[r2SCAN] ScPtCo₂ [P4/mmm]: density = 10.49 g/cm^3, nearest-neighbor distance averaged over all atoms = 2.628 Å, unit cell dimension a = 3.716 Å, c-axis lattice parameter = 4.100 Å, average Co-site bond length (12 nearest neighbors) = 2.721 Å
[r2SCAN] Zr₃Fe₂Cu [Cmmm], -1% isotropic strain within the (001) plane: largest Cu–ligand distance in the first coordination shell = 3.181 Å, lattice strain Δd/d_0 of the (001) planes = 0.764 %
[PET-OMat-S (machine-learned potential)] Nb4AlGeC2 [P-6m2]: elastic constant C44 = 134.2 GPa, Poisson's ratio ν_H in the Hill approximation = 0.252, longitudinal sound velocity v_l (polycrystalline) = 6.798 km s⁻¹, polycrystalline shear wave velocity = 3.916 km s⁻¹, Debye temperature derived from elastic moduli = 528.2 K
[HSE12] PbRuO₃ [Pnma], pressurized to 8 GPa: theoretical energy band gap = 0.00 eV
[TASK] BaAl₂ZrO₆ [R-3]: theoretical minimum direct band gap = 6.194 eV
[HSE06] monoclinic Ga2S3 [Cc]: theoretical minimum direct band gap = 3.008 eV, direction-averaged hole mass m_h (harmonic mean) = 1.023 mₑ; vs experimental value: band gap 3.2 eV
[PET-MAD-S 1.6+D3(BJ) (machine-learned potential)] Cd₄BeS₅ [I-4m2]: elastic constant C44 = 26.05 GPa, Poisson's ratio ν_H in the Hill approximation = 0.361, longitudinal sound velocity v_l (polycrystalline) = 4.553 km s⁻¹, polycrystalline shear wave velocity = 2.120 km s⁻¹, Debye temperature derived from elastic moduli = 252.1 K
[SevenNet-0 (machine-learned potential)] TaRh₃ [P6₃/mmc]: bulk modulus B = 248 GPa
[PET-OMat-S (machine-learned potential)] Pd3Cu2In2 [C2/m]: G_VRH = 31.34 GPa, Young's modulus (Voigt–Reuss–Hill average) = 86.82 GPa, Poisson's ratio ν_H in the Hill approximation = 0.385, longitudinal sound velocity v_l (polycrystalline) = 4.083 km s⁻¹, polycrystalline shear wave velocity = 1.764 km s⁻¹, Debye temperature derived from elastic moduli = 235.9 K
[mBEEF] TiSnPtS6 [Cm]: theoretical minimum direct band gap = 1.220 eV
[PBEsol] K₂TaSBr₅ [I4mm]: formation enthalpy = -1.40 eV/atom
[r2SCAN] C₂₈H₁₄O₆ [P2₁/c]: direction-averaged hole mass m_h (harmonic mean) = 2.820 mₑ
[GW (G0W0 from HSE06)] BaPbSnO₄ [Cmc2₁]: theoretical energy band gap = 4.46 eV
[TPSS] cubic NbC: N(E) within ~0.2 eV of E_F = 0.362 states/eV per atom, average Fermi velocity = 8.163 10⁵ m/s
[AM05] Hf₂ScN [P6₃/mmc]: N(E) within ~0.2 eV of E_F = 1.023 states/eV per atom
[rev-vdW-DF2] CrSeSO8 [Cm]: R(589 nm) = 13.62 %, index of refraction at 589 nm = 2.160, absorption index k at 589 nm = 0.131, index of refraction at 193 nm = 1.680, absorption index k at 193 nm = 0.722